DFT results

formula  space group  theory  enthalpy of formation [eV per atom]
AgYTe2  I-42d  PET-OMat-S (machine-learned potential)  -0.77